Calculated properties

r2SCAN meta-GGA predicts that the complex formed by a substitutional gallium atom and a substitutional nitrogen atom in diamond-cubic Ge (at the measured lattice, charge 0, atom: Ge with 1 N at 2.08 Å and 3 Ge at 2.50 to 2.52 Å, 2.1 Å from the defect) has a ground-state partial charge on germanium from Bader analysis of 0.39 e and a Δq_Bader(Ge) relative to the pristine bulk of 0.39 e.